DFT results

r2SCAN+U+rVV10 predicts that Na3CuF6 (R-3) has an E_form of -2.50 eV per atom.